| Formula | Symmetry | Method | Remark | Result |
|---|---|---|---|---|
| Nb₆FeAl | Pm3̄, No. 200 | DFT-r2SCAN | - | AFM ordering temperature (TN) 203 K; molecular-field ordering temperature 300 K; paramagnetic Curie temperature θp -467 K |
| Fe2TaGa | Fm-3m | DFT-r2SCAN | The state that began with all its spins parallel has lost its moments, and lies 14 meV per spin above this order in r2SCAN, which is far less than parallel spins do in the model. So its spins don't follow the model, and none of these values can be relied on | AFM ordering temperature (TN) 509 K; molecular-field ordering temperature 809 K; energy span of the magnon dispersion 710 meV; spin-wave velocity along the fastest direction 120 km/s |